Computed values

* hydrogenated amorphous silicon carbide (a-SiC:H, 42 at.% H, Si40C44H60 cell), one CH4 molecule, one amorphous cell, at the diffusion path's bottleneck, nearest atom 1.52 Å from its center in the gas-free matrix, minimum penetrant–matrix distance H–H 1.77 Å: r2SCAN on r2SCAN+rVV10 geometries (remark: not checked against measurements; the glass is a bond-switching model; a lower path may be missing) activation energy of permeability (peak of the lowest-barrier path across the glass, gas-phase reference) 1.71 eV, E_a for diffusion (highest transition state on the easiest route through the glass vs. the most stable site) 1.56 eV
* low-density SiO2 glass, one H2O molecule, diffusion bottleneck of a single cell, in an Si7O7 ring, centered 2.38 Å from the closest atom of the guest-free glass, closest contact d(H–O) = 1.89 Å: r2SCAN+rVV10 (remark: not checked against measurements; the glass is a bond-switching model; one of the path's saddles is unconfirmed, so the barrier may be too low; a lower path may be missing) activation energy of permeability (peak of the lowest-barrier path across the glass, gas-phase reference) -0.10 eV, E_a for diffusion (highest transition state on the easiest route through the glass vs. the most stable site) 0.45 eV, zero-point energy (ZPE) correction to the energy barrier for permeation 0.09 eV
* hydrogenated a-SiCN containing 39 atom % H (Si36N22C28H54 supercell), one Ar atom: rev-vdW-DF2 on r2SCAN+rVV10 geometries (remark: not checked against measurements; the glass is a bond-switching model; in some cells the top is approximate, as no saddle converged) 5-cell median of the bottleneck energy on the easiest permeation path through the glass, relative to the permeant in vacuum 0.70 eV, median percolation barrier for diffusion through 5 glass cells, each measured from its deepest site 0.83 eV
* phosphorus-doped oxide (PSG) with 1 P per 8 Si (Si32P4O74 cell), one HCl molecule, at the bottleneck of one simulation cell, within a ring of 8 Si, 2 P and 10 O, centered 2.03 Å from the nearest atom of the unperturbed glass, shortest contact H···O 1.36 Å: PBE0-D3(BJ) on r2SCAN+rVV10 geometries (remark: not checked against measurements; the glass is a bond-switching model; for the intact gas, which may also react with the glass) activation energy of permeability (peak of the lowest-barrier path across the glass, gas-phase reference) 0.60 eV, E_a for diffusion (highest transition state on the easiest route through the glass vs. the most stable site) 1.07 eV
* a-SiN:H with 20 at.% H (Si44N62H26 model), one NH3 molecule: r2SCAN on r2SCAN+rVV10 geometries (remark: not checked against measurements; the glass is a bond-switching model; for the intact gas, which may also react with the glass; in some cells a lower path may be missing) 5-cell median of the bottleneck energy on the easiest permeation path through the glass, relative to the permeant in vacuum 2.02 eV
* hydrogenated a-SiCN containing 21 atom % H (Si46N32C26H28 supercell), one CO2 molecule, single-cell bottleneck, center-to-nearest-atom distance 1.41 Å in the pristine glass, closest approach 1.91 Å between C and H: PBE0-D3(BJ) on r2SCAN+rVV10 geometries (remark: not checked against measurements; the glass is a bond-switching model; for the intact gas, which may also react with the glass; the gas reacts beyond the saddle) activation energy of permeability (peak of the lowest-barrier path across the glass, gas-phase reference) 2.02 eV, E_a for diffusion (highest transition state on the easiest route through the glass vs. the most stable site) 1.57 eV
* amorphous silicon oxycarbide with 9% C and no H (modelled as Si42C10O64), one Kr atom, at one cell's bottleneck, in a ring of 12 Si, 1 C and 11 O atoms, centred 2.78 Å from the nearest atom of the undisturbed glass, closest contact Kr to O 2.90 Å: PBE0-D3(BJ) on r2SCAN+rVV10 geometries (remark: not checked against measurements; the glass is a bond-switching model) activation energy of permeability (peak of the lowest-barrier path across the glass, gas-phase reference) 0.05 eV, E_a for diffusion (highest transition state on the easiest route through the glass vs. the most stable site) 0.38 eV
* Si36O75H6 model of amorphous SiO2 with a 1:6 OH-to-Si ratio, one HCl molecule: r2SCAN+rVV10 (remark: not checked against measurements; the glass is a bond-switching model; in some cells the top is approximate, as no saddle converged, or a lower path may be missing) 5-cell median of the bottleneck energy on the easiest permeation path through the glass, relative to the permeant in vacuum 0.70 eV, permeation barrier including zero-point energy, from the gas phase to the top of the easiest path through the glass (median over 5 cells) 0.76 eV, median percolation barrier for diffusion through 5 glass cells, each measured from its deepest site 1.16 eV, E_top − E_site for diffusion, ZPE included (highest point of the easiest path through the glass above the lowest-energy site, 5-cell median) 1.16 eV
* Ta2O5 glass, one H2 molecule, diffusion bottleneck of a single cell, in an Ta8O8 ring, centered 1.5 Å from the closest atom of the guest-free glass, closest contact d(H–O) = 1.86 Å: r2SCAN on r2SCAN+rVV10 geometries (remark: not checked against measurements; a learned potential made the glass; bonds of the glass change; a lower path may be missing; the top is approximate, as no saddle converged) activation energy of permeability (peak of the lowest-barrier path across the glass, gas-phase reference) 1.17 eV, E_a for diffusion (highest transition state on the easiest route through the glass vs. the most stable site) 1.14 eV
* borophosphosilicate glass (BPSG) with 3 B and 2 P atoms per 14 Si atoms (Si28B6P4O75 cell), one HCl molecule, at the bottleneck of one simulation cell, within a ring of 7 Si, 2 B and 9 O, centered 2.1 Å from the nearest atom of the unperturbed glass, shortest contact H···O 1.95 Å: r2SCAN on r2SCAN+rVV10 geometries (remark: not checked against measurements; the glass is a bond-switching model; for the intact gas, which may also react with the glass; the top is approximate, as no saddle converged) activation energy of permeability (peak of the lowest-barrier path across the glass, gas-phase reference) 0.82 eV, E_a for diffusion (highest transition state on the easiest route through the glass vs. the most stable site) 1.15 eV
* amorphous SiO_x (x = 1.75) in a supercell of composition Si40O70, one Ar atom: rev-vdW-DF2 on r2SCAN+rVV10 geometries (remark: not checked against measurements; the glass is a bond-switching model) 5-cell median of the bottleneck energy on the easiest permeation path through the glass, relative to the permeant in vacuum 1.19 eV, median percolation barrier for diffusion through 5 glass cells, each measured from its deepest site 1.47 eV
* hydrogenated a-C containing 36 atom % H (C96H54 supercell), one Kr atom, single-cell bottleneck, center-to-nearest-atom distance 1.49 Å in the pristine glass, closest approach 1.94 Å between Kr and H: r2SCAN on r2SCAN+rVV10 geometries (remark: not checked against measurements; the glass is a bond-switching model) activation energy of permeability (peak of the lowest-barrier path across the glass, gas-phase reference) 4.57 eV, E_a for diffusion (highest transition state on the easiest route through the glass vs. the most stable site) 4.60 eV
* methyl-terminated OSG (SiCOH) with Me/Si ≈ 0.33 (Si30C10O55H30 cell), one CH4 molecule: rev-vdW-DF2 on r2SCAN+rVV10 geometries (remark: not checked against measurements; the glass is a bond-switching model; in some cells a lower path may be missing) 5-cell median of the bottleneck energy on the easiest permeation path through the glass, relative to the permeant in vacuum 0.64 eV, median percolation barrier for diffusion through 5 glass cells, each measured from its deepest site 0.95 eV
* amorphous organosilicate dielectric (SiCOH) averaging 0.67 methyl groups per silicon atom (simulated as Si27C18O45H54), one He atom, single-cell bottleneck, center-to-nearest-atom distance 2.15 Å in the pristine glass, closest approach 2.47 Å between He and H: r2SCAN+rVV10 (remark: not checked against measurements; the glass is a bond-switching model; the gas only turns or shifts at the saddle; a lower path may be missing) activation energy of permeability (peak of the lowest-barrier path across the glass, gas-phase reference) 0.06 eV, E_a for diffusion (highest transition state on the easiest route through the glass vs. the most stable site) 0.10 eV, zero-point energy (ZPE) correction to the energy barrier for permeation 0.01 eV
* AlN glass, one H2 molecule, diffusion bottleneck of a single cell, in an Al3N3 ring, centered 1.63 Å from the closest atom of the guest-free glass, closest contact d(H–N) = 1.67 Å: r2SCAN+rVV10 (remark: not checked against measurements; a learned potential made the glass; for the intact gas, which may also react with the glass) activation energy of permeability (peak of the lowest-barrier path across the glass, gas-phase reference) 4.90 eV, E_a for diffusion (highest transition state on the easiest route through the glass vs. the most stable site) 4.32 eV, zero-point energy (ZPE) correction to the energy barrier for permeation 0.28 eV
* borosilicate glass with a 4:15 molar ratio of boron to silicon (model composition Si30B8O72), one Ar atom: r2SCAN+rVV10 (remark: not checked against measurements; the glass is a bond-switching model) 5-cell median of the bottleneck energy on the easiest permeation path through the glass, relative to the permeant in vacuum 0.88 eV, permeation barrier including zero-point energy, from the gas phase to the top of the easiest path through the glass (median over 5 cells) 0.90 eV, median percolation barrier for diffusion through 5 glass cells, each measured from its deepest site 1.13 eV, E_top − E_site for diffusion, ZPE included (highest point of the easiest path through the glass above the lowest-energy site, 5-cell median) 1.14 eV